Simulation summary

Crystal, Space group, Method, Result
triclinic C₂₄H₂₆N₄, P1̄, r2SCAN+SOC, spin-splitting energy ΔE (VB) 0.00 meV; linear spin-splitting coefficient for holes 0.00 eV Å; CB spin splitting 0.00 meV; conduction-band spin-splitting coefficient α 0.00 eV Å
orthorhombic ordered Sr₀.₅Ca₀.₅ZrO₃, Cmmm, r2SCAN+SOC, spin-splitting energy ΔE (VB) 0.00 meV; linear spin-splitting coefficient for holes 0.00 eV Å; CB spin splitting 0.00 meV; conduction-band spin-splitting coefficient α 0.00 eV Å
TlAsS2O8, R-3, r2SCAN+SOC, spin-splitting energy ΔE (VB) 0.00 meV; linear spin-splitting coefficient for holes 0.00 eV Å; CB spin splitting 0.00 meV; conduction-band spin-splitting coefficient α 0.00 eV Å
monoclinic TeSO₄, C2/c, r2SCAN+SOC, spin-splitting energy ΔE (VB) 0.00 meV; linear spin-splitting coefficient for holes 0.00 eV Å; CB spin splitting 0.00 meV; conduction-band spin-splitting coefficient α 0.00 eV Å
orthorhombic Rb₂NaAgBr₄, Imma, r2SCAN+SOC, spin-splitting energy ΔE (VB) 0.00 meV; linear spin-splitting coefficient for holes 0.00 eV Å; CB spin splitting 0.00 meV; conduction-band spin-splitting coefficient α 0.00 eV Å
orthorhombic Rb₂Zn₅As₄, Cmcm, r2SCAN+SOC, spin-splitting energy ΔE (VB) 0.00 meV; linear spin-splitting coefficient for holes 0.00 eV Å; CB spin splitting 0.00 meV; conduction-band spin-splitting coefficient α 0.00 eV Å
orthorhombic ScAsO₄, Cmcm, r2SCAN+SOC, spin-splitting energy ΔE (VB) 0.00 meV; linear spin-splitting coefficient for holes 0.00 eV Å; CB spin splitting 0.00 meV; conduction-band spin-splitting coefficient α 0.00 eV Å
monoclinic Ba₆Rh₂AsI₃, C2/m, r2SCAN+SOC, spin-splitting energy ΔE (VB) 0.00 meV; linear spin-splitting coefficient for holes 0.00 eV Å; CB spin splitting 0.00 meV; conduction-band spin-splitting coefficient α 0.00 eV Å
tetragonal YOF, -, r2SCAN+SOC, spin-splitting energy ΔE (VB) 0.00 meV; linear spin-splitting coefficient for holes 0.00 eV Å; CB spin splitting 0.00 meV; conduction-band spin-splitting coefficient α 0.00 eV Å
rhombohedral (H₃O)Cl, R3m, r2SCAN+SOC, spin-splitting energy ΔE (VB) 0.00 meV; CB spin splitting 0.00 meV
Tl3Mg2Br7, Cmmm, r2SCAN+SOC, spin-splitting energy ΔE (VB) 0.00 meV; linear spin-splitting coefficient for holes 0.00 eV Å; CB spin splitting 0.00 meV; conduction-band spin-splitting coefficient α 0.00 eV Å
LaAgNb2O7, I-4m2, r2SCAN+SOC, spin-splitting energy ΔE (VB) 22 meV; linear spin-splitting coefficient for holes 0.17 eV Å; CB spin splitting 0.00 meV
monoclinic C₁₈H₁₆Ge, C2/c, r2SCAN+SOC, spin-splitting energy ΔE (VB) 0.00 meV; linear spin-splitting coefficient for holes 0.00 eV Å; CB spin splitting 0.00 meV; conduction-band spin-splitting coefficient α 0.00 eV Å
monoclinic Ga₄SnO₈, C2/m, r2SCAN+SOC, spin-splitting energy ΔE (VB) 0.00 meV; linear spin-splitting coefficient for holes 0.00 eV Å; CB spin splitting 0.00 meV; conduction-band spin-splitting coefficient α 0.00 eV Å
C10H10BiN11, Cmc21, r2SCAN+SOC, spin-splitting energy ΔE (VB) 5 meV; CB spin splitting 57 meV; conduction-band spin-splitting coefficient α 0.29 eV Å
K2CaI2Br2, Immm, r2SCAN+SOC, spin-splitting energy ΔE (VB) 0.00 meV; linear spin-splitting coefficient for holes 0.00 eV Å; CB spin splitting 0.00 meV; conduction-band spin-splitting coefficient α 0.00 eV Å
orthorhombic Ca₃SiP₄, Pnma, r2SCAN+SOC, spin-splitting energy ΔE (VB) 0.00 meV; linear spin-splitting coefficient for holes 0.00 eV Å; CB spin splitting 0.00 meV; conduction-band spin-splitting coefficient α 0.00 eV Å
alpha-BiB3O6, C2, r2SCAN+SOC, spin-splitting energy ΔE (VB) 55 meV; linear spin-splitting coefficient for holes 0.37 eV Å; CB spin splitting 190 meV; conduction-band spin-splitting coefficient α 0.69 eV Å
Cs2Rb3CuSb2, R-3m, r2SCAN+SOC, spin-splitting energy ΔE (VB) 0.00 meV; linear spin-splitting coefficient for holes 0.00 eV Å; CB spin splitting 0.00 meV; conduction-band spin-splitting coefficient α 0.00 eV Å
orthorhombic CsBeVO₄, Pnma, r2SCAN+SOC, spin-splitting energy ΔE (VB) 0.00 meV; linear spin-splitting coefficient for holes 0.00 eV Å; CB spin splitting 0.00 meV; conduction-band spin-splitting coefficient α 0.00 eV Å
orthorhombic YMgInSe₃, Cmcm, r2SCAN+SOC, spin-splitting energy ΔE (VB) 0.00 meV; linear spin-splitting coefficient for holes 0.00 eV Å; CB spin splitting 0.00 meV; conduction-band spin-splitting coefficient α 0.00 eV Å
monoclinic C₆H₄N₃NaO₃S, P2₁/c, r2SCAN+SOC, spin-splitting energy ΔE (VB) 0.00 meV; linear spin-splitting coefficient for holes 0.00 eV Å; CB spin splitting 0.00 meV; conduction-band spin-splitting coefficient α 0.00 eV Å
KV2SbO8, Pnma, r2SCAN+SOC, spin-splitting energy ΔE (VB) 0.00 meV; linear spin-splitting coefficient for holes 0.00 eV Å; CB spin splitting 0.00 meV; conduction-band spin-splitting coefficient α 0.00 eV Å
MoS2, P63/mmc, r2SCAN+SOC, spin-splitting energy ΔE (VB) 0.00 meV; linear spin-splitting coefficient for holes 0.00 eV Å; CB spin splitting 0.00 meV; conduction-band spin-splitting coefficient α 0.00 eV Å